orthorhombic Cr2OSeI2 in Pmm2 | rev-vdW-DF2 | DOS within ~0.2 eV of E_F 0.435 states/eV per atom | spin polarisation near the Fermi level 96.87 % | largest local spin magnetic moment μ_spin 3.118 μ_B